DFT results

crystal, case, theory, remark, result
Mg diffusion along the coincidence interface of Cu(001) with TiN(001), "coincidence-site match of 13:9 surface cells, θ = 33.7°, TiN strain 1.5%, 1.5%", RPBE, the same calculation in r2SCAN missed its lab check; an idealized interface, migration barrier of the pair of substitutional Mg and a vacancy on Cu sites (along [110]) 0.93 eV; migration barrier of the pair of substitutional Mg and a vacancy on Cu sites (along [-110]) 0.93 eV; migration barrier of the Mg interstitial or interstitialcy (along [110]) 1.48 eV; migration barrier of the Mg interstitial or interstitialcy (along [-110]) 1.48 eV
diffusion of Mg along the fcc Cu Σ5 (310)[001] symmetric tilt GB, -, RPBE, the same calculation in r2SCAN missed its lab check, migration barrier of the pair of substitutional Mg and a vacancy on Cu sites (along [001]) 1.14 eV; migration barrier of the pair of substitutional Mg and a vacancy on Cu sites (along [1-30]) 1.18 eV; migration barrier of the Mg interstitial or interstitialcy (along [1-30]) 1.31 eV